Task: estimate the PBEsol on rescaled r2SCAN geometries result for a freestanding 0.69 nm (112) film of tetragonal Al₃Ti [I4/mmm] (D022 structure, 3 atomic layers) (remark: functionals differ widely on its moments).
Answer: maximum magnetic moment per atomic site 0.00 Bohr magnetons